Q: What does r²SCAN give for Zr6RuIn (space group #148)?
A: The DOS at E_F is 1.04 per eV per atom.